Computed values

| formula | symmetry | case | theory | remark | result |
|---|---|---|---|---|---|
| the reaction CH3N(CH3)CH2CHNCH2* → CH3N(CH3)CH2CHNCH* + H* on Al-terminated NiAl(100) | - | - | harmonic transition-state theory on rev-vdW-DF2 | this method missed its lab check on barriers | log10 of the rate constant of the forward reaction in s⁻¹ at 200 °C 9.7; log10 of the rate constant of the forward reaction in s⁻¹ at 300 °C 10.2; log10 of the rate constant of the forward reaction in s⁻¹ at 400 °C 10.6; log10 of the reverse rate coefficient in s⁻¹ per surface site at 300 °C, for unit coverages of the reacting species 8.2 |
| 4H-SiC | - | pair made of a B-for-Si substitution and a vanadium-for-Si substitution, in its lowest form at each charge | r²SCAN | not checked against measurements | (0/-) defect level above the top of the valence band 1.42 eV; shift per unit pressure of the (0/-1) defect level measured from the valence band edge, E_T − E_V 11 meV/GPa; rate of change with pressure of E_C − E_T for the (0/-1) level -9 meV/GPa |
| amorphous SiO2 with 4.1 OH per nm² | - | band of the bend of OH bonded to Si (the highest in wavenumber of 3 such; one mode per cell) at the reacting site before the step O-H* + (O)2Hf(NEtMe)2* → (O)3Hf(NEtMe)* + HNEtMe (earlier: Hf(NEtMe)4 binds at O-H and loses NEtMe as HNEtMe, then the grafted group loses NEtMe as HNEtMe to another O-H), 1.5 nm² cell | rev-vdW-DF2 | not checked against measurements; one small patch, and a learned potential made the glass | IR intensity per cell with the field normal to the surface 25 km/mol |
| amorphous In-Ga-Zn oxide (In:Ga:Zn = 3:2:1) | - | H atom (neighbours Zn at 1.66 Å (which has 3 O), Ga at 1.74 Å (4 O); nearest O at 2.50 and 2.58 Å) at an O vacancy holding one H (charge -1; as H on metal; the missing O was bonded to 1 In, 1 Ga and 1 Zn; nearest metals In at 1.9 Å, Ga at 2.0 Å, Zn at 2.4 Å, In at 2.5 Å and Ga at 3.0 Å) | r²SCAN | such values missed their lab check, which had only other elements; a learned potential made the glass; it may ionize in a larger cell; metals trap two of the electrons, and in HSE06 such forms are almost never as stable as charge +1; includes a lasting rearrangement of the glass | quadrupolar coupling C_Q(²H) 0.051 MHz; asymmetry parameter η of the electric field gradient tensor 0.60 |
| hydroxylated wurtzite ZnO(0001), with 5.6 bridging OH per nm² | - | reaction O-H* + O-Zn(OH)* → (O)2Zn* + H2O (condensation; following O-H* + ZnMe2 → O-ZnMe* + CH4 and then O-ZnMe* + H2O → O-Zn(OH)* + CH4; the grafted Zn is bonded to one O and one OH of the surface), 1.08 nm² cell | r2SCAN+rVV10 | not checked against measurements; may be largely strain; the polar slab has an unscreened field | reaction energy ΔE_r to the isolated products 2.03 eV; reaction energy, final state = products on the surface before desorption 1.16 eV; energy required to desorb the gaseous product 0.87 eV |
| bixbyite In2O3 | Ia-3, No. 206 | Zn-for-In substitution, C2-symmetric In site, neutral, 1 unpaired electron, 1e20 defects/cm³ | HSE06 (partly with r2SCAN force constants) + T-matrix and Boltzmann transport | the same calculation in r2SCAN missed its lab check; leaves out scattering by the defect's spin or reorientation; the change in the bonds probably reaches beyond the atoms calculated | average inverse relaxation time for phonon-defect scattering at 0.5 THz (mass term only) 0.0027 ns⁻¹; average inverse relaxation time for phonon-defect scattering at 1 THz (mass term only) 0.042 ns⁻¹; average inverse relaxation time for phonon-defect scattering at 1.5 THz (mass term only) 0.21 ns⁻¹; average inverse relaxation time for phonon-defect scattering at 2 THz (mass term only) 0.67 ns⁻¹; average inverse relaxation time for phonon-defect scattering at 3 THz (mass term only) 4.1 ns⁻¹; average inverse relaxation time for phonon-defect scattering at 4 THz (mass term only) 18 ns⁻¹ |
| cubic NiSi2 | Fm-3m, No. 225 | Cd diffusion by exchange with a vacancy, on Si's site, paired with a vacancy of Si | r²SCAN | this method missed its lab check; an upper bound | activation energy of diffusion at a fixed vacancy concentration 1.38 eV |
| Ag substituting for Al at the Σ3 (111)[1-10] symmetric tilt grain boundary in CsCl-type RhAl | - | most stable site, one solute atom per 0.61 nm² | r²SCAN | - | distance from the Ag solute to the nearest Al atom 2.30 angstrom; distance from the Ag solute to the nearest Rh atom 2.66 angstrom; volume of the Voronoi polyhedron around the Ag solute 15.0 Å3 |
| ZB GaAs | - | pair made of a Ga-on-As antisite defect and a Zn-for-Ga substitution, charge 0, spin 1/2, about Cs symmetry, nucleus: As with 4 Ga at 2.45 to 2.46 Å, 4.02 Å from the atom with the most spin, mean of 2 alike | DD-PBE0 on HSE06 geometries | probably depends on the cell's size | atomic spin population (Voronoi partitioning) 0.059 electrons |
| cation-deficient wurtzite ZnO with 6.25% of cation sites vacant to compensate Y on 12.5% of cation sites | - | stress-free, one quasi-random Zn39Y6O48 cell, uniform polarization reversal through the layered hexagonal structure | GGA-PBEsol | not checked against measurements; includes an atom's hop to another site | polarization switching barrier 121.1 meV per formula unit; energy of the switched state referenced to the as-built state, dopants staying on the same sites 27.3 meV per formula unit |
| initially clean m-WO3(001) with an adsorbed HBr density of 2.8 × 10¹⁴ cm⁻² | - | reaction HBr(g) → HBr(surface, split or whole), 1.08 nm² cell | RPBE//r2SCAN+rVV10 | not checked against measurements | average reaction energy from zero to this coverage 0.02 eV; mean reaction energy between 1.8 nm⁻² and this coverage 0.02 eV |
| monoclinic HfO2 | P21/c | Lu on Hf's site next to Nb on Hf's site, charge +1, spin 1/2, about C1 symmetry, nucleus: Hf with 7 O at 2.06 to 2.18 Å, 2.16 Å from the atom with the most spin | HSE | - | atomic spin population (Voronoi partitioning) -0.013 electrons; p-orbital spin population in the atom's PAW sphere -0.001 electrons; d-orbital spin population in the atom's PAW sphere -0.013 electrons |
| excess carbon atom in a-W4N | - | in one cell, at the most stable site, with nearby atoms W 2.14, W 2.14, W 2.17, W 2.26, W 2.29, W 2.42, W 2.43 Å away, without zero-point energy | PBEsol on rescaled r2SCAN geometries | not checked against measurements; a learned potential made the glass | dissolution energy at the most stable site, per atom, with diamond as reference -1.19 eV |
| amorphous InGaZnO4 | - | reaction Zn-O + H2 → Zn-H + H-O of one molecule with one Zn-O bond, at one 2.05 Å bond picked as typical, with the attacked Zn bonded to 5 O, and the leaving O to 2 In and 2 Zn at angles of 94°, 101° and 118° to the bond, at the transition state | r2SCAN+rVV10 | a learned potential made the glass; reducing the cations instead may be far more favourable | QTAIM charge of the attacked Zn center 1.27 e; AIM charge on the departing oxygen atom -1.21 e; Bader charge of the molecule's attacking hydrogen -0.20 e; q_Bader(transferred H) 0.20 e |
| vacant O site near the interface of SiO2 on both polar faces of Al0.25Ga0.75N | - | 4.1 Å into the amorphous SiO2 from interface 2, the N face, (000-1), of Al0.25Ga0.75N against SiO2, at a site bonded to 2 Si | HISS | one site in one model; shallow levels aren't counted | equilibrium trap charge state with the Fermi level at E_v of Al0.25Ga0.75N 2 e; q (E_F at Al0.25Ga0.75N CBM) 0.00 e |
| (0001) face of bare titanium | - | ordered monolayer of the phosphonic acid C12H27O3P (R-PO(OH)2 → RPO3H* + ½ H2, R = dodecyl), 4.49 molecules per nm², 1 per cell | optB88-vdW on rev-vdW-DF2 geometries | not checked against measurements; r2SCAN+rVV10's magnetism here may be an artefact; without spin, though the layer may be magnetic | monolayer formation energy per molecule from the uncoated substrate and the vapor (negative values favorable) -5.36 eV |